Simulation summary

NiFe [No. 123], (110) surface, d_slab = 5.1 Å
functional: GGA-PBEsol
surface energy: 2.7 J/m2

RuNi [P4/mmm], (110) surface, 7.3 Å film
functional: r²SCAN
surface energy: 2.8 J/m2

Ca2OsH6 [No. 225], (111) surface, d_slab = 16.5 Å
functional: GGA-PBE
remark: doubtful: it includes the strain energy of another functional's geometry
surface energy: 0.5 J/m2

ordered Hf0.5Zr0.5 [No. 187], (11-20) surface, d_slab = 12.9 Å
functional: SevenNet-0 (machine-learned potential)
surface energy: 1.7 J/m2

AgCu2Al3O6 [No. 12], (100) surface, d_slab = 12.9 Å
functional: MACE-MPA-0 (machine-learned potential)
surface energy: 2.3 J/m2

LaPt2Si2 [No. 129], (110) surface, d_slab = 6.4 Å
functional: r²SCAN
surface energy: 1.3 J/m2

alpha-GeTe [R3m], (11-20) surface, 6.3 Å film
functional: GGA-PBE
surface energy: 0.3 J/m2

brookite TiO2 [No. 61], (010) surface, d_slab = 4.6 Å
functional: GGA-PBE
surface energy: 0.6 J/m2
expt.: TiO2 (brookite, Pbca): mean surface energy = 1 J/m² (calorimetry)